DFT results

[r²SCAN] Sn at the Σ5 (310)[001] symmetric tilt grain boundary in bcc W, substituting for W, 1.26 solute atoms per nm²: shortest Sn-W distance = 2.72 Å, Bader charge of the Sn solute = -0.06 e, expansion normal to the boundary, relative to the clean one = 0.05 Å